Simulation summary

W₅MoAl₂ (P-4m2) was studied in HSE06, where its mean density of states in a window of roughly ±0.2 eV centred on EF equals 0.343 states/eV per atom.

V2NbSb (Ama2) was studied in HSE06, where its mean density of states in a window of roughly ±0.2 eV centred on EF equals 0.246 states/eV per atom.

Within TM, Pd₄PtAg₄ (I4/mmm) (uniaxially strained by +2% along [001]) is found to have a mean density of states in a window of roughly ±0.2 eV centred on EF of 0.516 states/eV per atom, a ΔE vs. the undeformed cell of 1.518 meV atom⁻¹ and an axial stress under uniaxial loading (tensile positive) of 1.707 GPa.

Within r²SCAN, Nb₂WCN₂ (Amm2) ([010]–[001] shear strain: +3%) is found to have a mean density of states in a window of roughly ±0.2 eV centred on EF of 0.149 states/eV per atom, a ΔE vs. the undeformed cell of 6.085 meV atom⁻¹ and a shear stress of 6.090 GPa.

Fe2Co (P-3m1) (+3% biaxial strain in the (0001) plane) was studied in HSE06, where its mean density of states in a window of roughly ±0.2 eV centred on EF equals 0.360 states/eV per atom, its spin polarization near the Fermi level equals -41.27 %, its maximum local spin moment equals 3.189 Bohr magnetons, its ΔE vs. the undeformed cell equals 22.95 meV atom⁻¹ and its mean in-plane stress (negative in compression) equals 9.527 GPa.

W2MoGeC4 (P3m1) (+0.5% biaxial strain in the (11-20) plane) was studied in HSE03, where its mean density of states in a window of roughly ±0.2 eV centred on EF equals 0.374 states/eV per atom, its ΔE vs. the undeformed cell equals 0.591 meV atom⁻¹ and its mean in-plane stress (negative in compression) equals 1.782 GPa.

Within r²SCAN, CoLi₇ (I4/mmm) is found to have a mean density of states in a window of roughly ±0.2 eV centred on EF of 0.392 states/eV per atom, a spin polarization near the Fermi level of -4.60 % and a maximum local spin moment of 1.978 Bohr magnetons.

TaWNiCu (Pmmm) was studied in HSE06, where its mean density of states in a window of roughly ±0.2 eV centred on EF equals 0.542 states/eV per atom, its mean carrier speed at the Fermi energy equals 4.950 10⁵ m/s, its G_Hill equals 75.16 GPa, its Hill-averaged Young's modulus equals 203.1 GPa, its Poisson's ratio (Hill) equals 0.351 and its longitudinal wave velocity of the polycrystalline aggregate equals 4.745 km s⁻¹.

Mg2PtAg (Fm-3m) was studied in WC, where its mean density of states in a window of roughly ±0.2 eV centred on EF equals 0.317 states/eV per atom and its mean carrier speed at the Fermi energy equals 10.40 10⁵ m/s.

Within LDA, CdSn2As2 (R-3m) (+3% shear strain between [11-20] and [1-100]) is found to have a mean density of states in a window of roughly ±0.2 eV centred on EF of 0.276 states/eV per atom, a ΔE vs. the undeformed cell of 2.203 meV atom⁻¹ and a shear stress of 1.002 GPa.

LaSc₂In₃ (P4/mmm) was studied in HSE06, where its mean density of states in a window of roughly ±0.2 eV centred on EF equals 0.471 states/eV per atom.

Nb₄CuGa (I422) was studied in r2SCAN-L, where its mean density of states in a window of roughly ±0.2 eV centred on EF equals 0.828 states/eV per atom.

TaRh (P4/mmm) was studied in HSEsol, where its mean density of states in a window of roughly ±0.2 eV centred on EF equals 0.569 states/eV per atom and its mean carrier speed at the Fermi energy equals 8.302 10⁵ m/s.

MgCdCu2 (I4/mmm) (on the lattice of MgAgCu2) was studied in r²SCAN, where its mean density of states in a window of roughly ±0.2 eV centred on EF equals 0.280 states/eV per atom, its mean carrier speed at the Fermi energy equals 11.10 10⁵ m/s, its intraband plasma frequency ωp (isotropic average) equals 8.284 eV, its intraband plasma frequency ωp (E ∥ ab) equals 8.285 eV, its ħω_p,c equals 8.283 eV and its bulk resistivity × MFP, directional mean equals 8.661 10⁻¹⁶ Ω m².

CuGa₇ (Fm-3m) was studied in HSE12, where its mean density of states in a window of roughly ±0.2 eV centred on EF equals 0.254 states/eV per atom.

Within AM05, PtCu₄ (I4/m) is found to have a mean density of states in a window of roughly ±0.2 eV centred on EF of 0.330 states/eV per atom.